Simulation summary

Mo2P3 in P-6m2 by r²SCAN → mean atoms-in-molecules (AIM) charge on Mo 0.87 e, mean atoms-in-molecules (AIM) charge on P -0.58 e